Computed values

* V_O + S near the interface of m-HfO2(001) on amorphous SiO2, d = 0.2 Å from interface 1 into m-HfO2: HSE06 (remark: one site in one model; the defect moves or rebonds away from this site; includes a wider rearrangement of the stack; this method missed its lab check) ε(+2/0) − E_VBM (monoclinic HfO2) 2.45 eV